| Crystal | Symmetry | System | Theory | Remark | Result |
|---|---|---|---|---|---|
| diamond-cubic Ge | Fd-3m | N on Ge's site, in its lowest form at each charge | HSE06 | - | Fermi level above EV at which the stable charge state changes between 0 and -1, for a hydrostatic volume change of -1.5% 0.405 eV; Fermi level above EV at which the stable charge state changes between 0 and -1, for a hydrostatic volume change of +1.5% 0.361 eV; Ev-referenced 0/-1 charge-state transition energy at -2% biaxial strain in the (001) plane, most favourable orientation 0.302 eV; Ev-referenced 0/-1 charge-state transition energy at +2% biaxial strain in the (001) plane, most favourable orientation 0.154 eV; (0/-1) charge transition level above the VBM at -1% strain under uniaxial stress along [110], most favorable defect orientation 0.262 eV; (0/-1) charge transition level above the VBM at +1% strain under uniaxial stress along [110], most favorable defect orientation 0.264 eV |
| polar orthorhombic HfO₂ | Pca2₁, no. 29 | Ti_Hf-F_O associate, charge-state-specific ground-state geometry | HSE06 | the supercell may bias an open shell's anisotropy; not checked against measurements | Fermi level above EV at which the stable charge state changes between 0 and -1, for a hydrostatic volume change of -1.5% 4.971 eV; Fermi level above EV at which the stable charge state changes between 0 and -1, for a hydrostatic volume change of +1.5% 4.816 eV; ε(0/-1) − E_VBM at -2% biaxial (001) strain 4.989 eV; ε(0/-1) − E_VBM at +2% biaxial (001) strain 4.824 eV; ε(0/-1) − E_VBM under [100] uniaxial stress at -1% strain 4.882 eV; ε(0/-1) − E_VBM under [100] uniaxial stress at +1% strain 4.894 eV |
| 4H-SiC | P63mc | Cr on Si's site, in its lowest form at each charge | HSE06 | its two charges lie on unlike sites or axes; not checked against measurements | Fermi level above EV at which the stable charge state changes between +1 and 0, for a hydrostatic volume change of -1.5% 0.089 eV; Fermi level above EV at which the stable charge state changes between +1 and 0, for a hydrostatic volume change of +1.5% 0.008 eV; ε(+1/0) − E_VBM at -2% biaxial (001) strain 0.083 eV; (+1/0) charge transition level above the VBM at -1% strain under uniaxial stress along [100], most favorable defect orientation 0.011 eV |
| AlN | - | Zn_Al-O_N associate, charge-state-specific ground-state geometry | HSE06 | not checked against measurements | Fermi level above EV at which the stable charge state changes between +1 and 0, for a hydrostatic volume change of -1.5% 0.215 eV; Fermi level above EV at which the stable charge state changes between +1 and 0, for a hydrostatic volume change of +1.5% 0.219 eV; ε(+1/0) − E_VBM at -2% biaxial (001) strain 0.260 eV; ε(+1/0) − E_VBM at +2% biaxial (001) strain 0.148 eV; (+1/0) charge transition level above the VBM at -1% strain under uniaxial stress along [100], most favorable defect orientation 0.226 eV; (+1/0) charge transition level above the VBM at +1% strain under uniaxial stress along [100], most favorable defect orientation 0.203 eV |